First-principles data

Calculations on the 119Sn Mössbauer spectrum of AgCrSnS<sub>4</sub> in Imma with r²SCAN yield an isomer shift against CaSnO3 or SnO2 (Sn) of 1.31 mm/s, a quadrupole splitting (Sn) of 0.33 mm/s, a field gradient Vzz (Sn) of -3.98 ×10²¹ V/m² and a field gradient's asymmetry (Sn) of 0.30.
Calculations on DyNiGe in Pnma with r²SCAN yield an elastic constant (C11) of 178 GPa, an elastic constant (C12) of 57.2 GPa, an elastic constant (C13) of 73.1 GPa, an elastic constant (C22) of 219 GPa, an elastic constant (C23) of 100 GPa and an elastic constant (C33) of 181 GPa.
Calculations on BiCuTe2 in Pnma with HSE yield a calculated band gap of 0.71 eV.
Calculations on HfTiPd<sub>2</sub>Cu<sub>2</sub>In<sub>2</sub> in P-4m2 with r²SCAN yield an absorption of a small sphere in water (400 to 700 nm) of 15 μm²/μm³ and an absorption of a small sphere in water (700 to 1350 nm) of 5.7 μm²/μm³.
Calculations on Hf3NbFe2 in P4/mmm with r²SCAN yield a volume of 17.1 Å³/atom.
With r²SCAN+U, we obtain for Li<sub>5</sub>Cr<sub>2</sub>O<sub>8</sub> in P-1 an energy of formation of -2.08 eV/atom.
Calculations on Li4MnPu3Se8 in R-3m with r²SCAN yield an energy of formation of -1.57 eV/atom.
Calculations on ZrPd<sub>2</sub>Pt<sub>5</sub> in Fmmm with r²SCAN yield a calculated band gap with spin-orbit coupling of 0.00 eV.
With r²SCAN, we obtain for Ba3ZnON2 in P4/mmm an energy of formation of -1.22 eV/atom.
Calculations on MgBeS<sub>2</sub> in Cm with r²SCAN yield an elastic constant (C44) of 35.4 GPa, an elastic constant (C55) of 40.9 GPa, an elastic constant (C66) of 25.4 GPa, an elastic constant (C15) of 2.4 GPa, an elastic constant (C25) of 9.3 GPa and an elastic constant (C35) of -13.1 GPa.
Calculations on LiInPaCl6 in P-31c with r²SCAN+rVV10 yield a nearest neighbours (Li–Cl) of 2.58 Å, a nearest neighbours (Pa–Cl) of 2.65 Å and a nearest neighbours (In–Cl) of 3.12 Å.
Calculations on SrPt<sub>4</sub>Sb<sub>6</sub> in C2/c with r²SCAN yield an electrons per atom (filled shells, Pt 5d) of 9.1, a band centre from the Fermi level (filled shells, Pt 5d) of -3.58 eV, an electrons per atom (filled shells, Sb 5s) of 1.7, a band centre from the Fermi level (filled shells, Sb 5s) of -9.63 eV, an electrons per atom (filled shells, Sb 5p) of 3.4 and a band centre from the Fermi level (filled shells, Sb 5p) of -3.47 eV.
Calculations on La3IrAl3Sn2 in P-62m with r²SCAN yield a colour CIELAB (L*) of 76, a colour CIELAB (a*) of -1, a colour CIELAB (b*) of 0.00 and a colour CIELAB (C*) of 1.
With r²SCAN+rVV10, we obtain for Na2CaNpSe4 in P2/m a hole mass (along b) of 0.57 m_e and a hole mass (along a) of 3.7 m_e.
Calculations on VMnNiPt in Pmmm with r²SCAN yield a mean Bader charge (V) of 1.08 e, a mean Bader charge (Mn) of 0.55 e, a mean Bader charge (Ni) of -0.28 e and a mean Bader charge (Pt) of -1.35 e.
Calculations on MgRhAgIn in F-43m with r²SCAN yield a reflectance (450 nm) of 32 %, a reflectance (550 nm) of 48 %, a reflectance (633 nm) of 57 % and a reflectance (650 nm) of 58 %.
With r²SCAN, we obtain for TiRuPtZn in F-43m a mean Bader basin volume (Ti) of 8.8 Å³, a mean Bader basin volume (Ru) of 17.2 Å³, a mean Bader basin volume (Pt) of 20.0 Å³ and a mean Bader basin volume (Zn) of 10.6 Å³.
With HSE, we obtain for Ba<sub>2</sub>CuF<sub>6</sub> in I4/mmm a calculated band gap of 3.79 eV.
With r²SCAN, we obtain for GdCu<sub>2</sub>Ge<sub>2</sub> in I4/mmm a mean interband ε2 from 800 to 2500 nm of 26.
Calculations on NbNi<sub>8</sub>RhAl<sub>2</sub> in P4/mmm with r²SCAN yield a site moments (Nb) of -0.06 μB and a site moments (Rh) of 0.05 μB.
Calculations on NbPt7 in C2/m with r²SCAN yield an absorption of a small sphere in water (400 to 700 nm) of 9.2 μm²/μm³ and an absorption of a small sphere in water (700 to 1350 nm) of 2.5 μm²/μm³.
Calculations on Sc<sub>2</sub>Ir<sub>3</sub>ZnSi<sub>4</sub> in P-4m2 with r²SCAN yield an elastic constant (C11) of 202 GPa, an elastic constant (C12) of 127 GPa, an elastic constant (C13) of 167 GPa, an elastic constant (C33) of 258 GPa, an elastic constant (C44) of 53.4 GPa and an elastic constant (C66) of 34.5 GPa.
Calculations on YMg<sub>4</sub>Al<sub>2</sub> in Cmmm with r²SCAN yield an interband ε2 (3 eV) of 12 and an interband ε2 (5 eV) of 3.1.
With r²SCAN, we obtain for BaLa<sub>2</sub>Ru in Pmmn an electrons per atom (filled shells, Ba 5p) of 5.9, a band centre from the Fermi level (filled shells, Ba 5p) of -14.58 eV, an electrons per atom (filled shells, La 5d) of 2.2, a band centre from the Fermi level (filled shells, La 5d) of -1.71 eV, an electrons per atom (filled shells, La 4f) of 0.2 and a band centre from the Fermi level (filled shells, La 4f) of -1.82 eV.
With r²SCAN, we obtain for Y<sub>3</sub>Pt<sub>2</sub>AgIn<sub>3</sub> in P-62m an electrons per atom (filled shells, In 5s) of 1.2, a band centre from the Fermi level (filled shells, In 5s) of -5.92 eV, an electrons per atom (filled shells, In 5p) of 2.4 and a band centre from the Fermi level (filled shells, In 5p) of -2.53 eV.
With HSE, we obtain for Ni<sub>2</sub>PtUO<sub>8</sub> in Cmmm a calculated band gap of 0.00 eV.
With r²SCAN shifted to the HSE06 gap, we obtain for CdZnSi<sub>2</sub>As<sub>4</sub> in I-4 a refractive index at 589 nm (across c) of 3.83 and a refractive index at 589 nm (along c) of 3.90.
With HSE, we obtain for Li-natrolite (Li<sub>2</sub>Al<sub>2</sub>Si<sub>3</sub>O<sub>10</sub>·2H<sub>2</sub>O) a calculated least direct gap of 6.71 eV and a calculated band gap with spin-orbit coupling of 6.71 eV.
With r²SCAN, we obtain for MgZr3N in C2/m a mean interband ε2 from 800 to 2500 nm of 33.
Calculations on NiIrGe2 in Pmc21 with r²SCAN yield a states at the Fermi level of 0.29 per eV per atom.
Calculations on Tl<sub>5</sub>Sr<sub>3</sub>Br<sub>12</sub> in P-62m with r²SCAN+rVV10 yield a states at Fermi level with spin-orbit coupling of 0.41 per eV per atom.
Calculations on Sc<sub>3</sub>Mg<sub>2</sub> in P4/mmm with r²SCAN yield an elastic constant (C11) of 72.5 GPa, an elastic constant (C12) of 36.2 GPa, an elastic constant (C13) of 49.6 GPa, an elastic constant (C33) of 60.1 GPa, an elastic constant (C44) of 59.2 GPa and an elastic constant (C66) of 51.8 GPa.